{"compound": "Cr2GaC", "space_group": "P63/mmc", "method": "DFT (r2SCAN)", "largest atomic moment [μB]": 1.84, "magnetisation [T]": 0.00, "size of the spin polarisation at Fermi level [%]": 0.00, "lead of parallel spins over the best other order [meV per magnetic atom]": -102}
{"compound": "ZnNiZrO5", "space_group": "P-1", "method": "r2SCAN+U", "volume [Å³ per atom]": 10.3}
{"compound": "NiAu4S3", "space_group": "C2/m", "method": "r2SCAN+rVV10", "volume [Å³ per atom]": 24.9}
{"compound": "HfFeCu2", "space_group": "R3m", "method": "DFT (r2SCAN)", "volume [Å³ per atom]": 14.0}
{"compound": "ZnCo2HfO6", "space_group": "C2/m", "method": "r2SCAN+U", "density [g/cm³]": 7.27, "energy above competing phases [meV/atom]": 127}
{"compound": "MnFe7B4", "space_group": "Amm2", "method": "DFT (r2SCAN)", "largest atomic moment [μB]": 2.64, "magnetisation [T]": 2.00, "size of the spin polarisation at Fermi level [%]": 33, "lead of parallel spins over the best other order [meV per magnetic atom]": 98}
{"compound": "CdSe(100) surface", "space_group": "I432", "method": "r2SCAN+rVV10", "surface energy [J/m²]": 0.17}
{"compound": "Ni2C", "space_group": "Cmmm", "method": "DFT (r2SCAN)", "volume [Å³ per atom]": 9.3}
{"compound": "Hf8Ta4C7N4", "space_group": "P3m1", "method": "DFT (r2SCAN)", "bulk modulus [GPa]": 269}
{"compound": "CrS", "space_group": "C2/c", "method": "hybrid DFT (HSE06)", "computed band gap [eV]": 1.99}
{"compound": "Bi2O3", "space_group": "Fdd2", "method": "DD-RSH-CAM with spin-orbit coupling", "computed excess of the least direct gap over the band gap by DD-RSH-CAM [eV]": 0.25}
{"compound": "Ca4AgO5", "space_group": "I4/m", "method": "DFT (r2SCAN)", "formation energy [eV per atom]": -2.60}
{"compound": "AlSnO2", "space_group": "P21/c", "method": "r2SCAN+rVV10", "magnetic moment [μB per atom]": 0.00}
{"compound": "Ag2Ge2RuS5", "space_group": "Cc", "method": "r2SCAN+rVV10", "volume [Å³ per atom]": 19.3}
{"compound": "V2NiCu", "space_group": "Pm", "method": "DFT (r2SCAN)", "density [g/cm³]": 7.68, "energy above competing phases [meV/atom]": 49, "cohesive energy [eV/atom]": 4.56, "states at Fermi level [per eV per atom]": 0.76}
{"compound": "BaTiS3", "space_group": "Cc", "method": "r2SCANh", "magnetic moment [μB per atom]": 0.00}
{"compound": "La3Mg3PtGe2", "space_group": "P-62m", "method": "DFT (r2SCAN)", "formation energy [eV per atom]": -0.87}
{"compound": "BeCo2O4", "space_group": "Fd-3m", "method": "DFT (r2SCAN)", "computed least direct gap [eV]": 1.78}
{"compound": "TlBiO4", "space_group": "P21/c", "method": "DFT (r2SCAN)", "formation energy [eV per atom]": -0.83}
{"compound": "Ir2PdGe", "space_group": "Cmcm", "method": "DFT (r2SCAN)", "volume [Å³ per atom]": 15.7}
{"compound": "NiCo3F12", "space_group": "C2/c", "method": "a study of an altermagnet's splitting in HSE06 (with r2SCAN+U's k-mesh correction)", "remark": "from a coarse k-mesh", "mean altermagnetic splitting in HSE06 [eV]": 0.023}
{"compound": "Sc2ZrFe2Ru4Sb3", "space_group": "I4/mmm", "method": "DFT (PBEsol)", "remark": "the magnetic order is undecided", "largest atomic moment [μB]": 0.78, "magnetisation [T]": 0.00, "size of the spin polarisation at Fermi level [%]": 0.00, "lead of parallel spins over the best other order [meV per magnetic atom]": -1}
{"compound": "BaSrZrO4", "space_group": "Pbcm", "method": "DFT (r2SCAN)", "magnetic moment [μB per atom]": 0.00}
{"compound": "CsCuF2", "space_group": "Pa-3", "method": "r2SCAN+U", "computed least direct gap [eV]": 3.64}